DFT results

Q: What does PBE+U give for Cs2RbCr2F9 (space group P63/mmc)?
A: The ΔHf is -3.11 eV atom⁻¹.

Q: What does MACE-MPA-0 (machine-learned potential) give for trigonal Ta₄TeSe₇ (space group P3m1) (remark: doubtful: it includes the strain energy of another functional's geometry)?
A: The ΔHf is -0.75 eV atom⁻¹.

Task: estimate the DFT (r2SCAN) result for monoclinic Pt₄GeSi (space group C2/m) (at 1.5 GPa).
Answer: DOS within ~0.2 eV of EF 0.235 states/eV per atom

Q: What does RPBE give for monoclinic Cr₃SnO₈ (space group C2/m) (at 9 GPa)?
A: The DOS within ~0.4 eV of EF is 0.283 states/eV per atom, the degree of spin polarisation around EF is 99.68 % and the maximum spin magnetic moment on a single atom is 1.980 μ_B.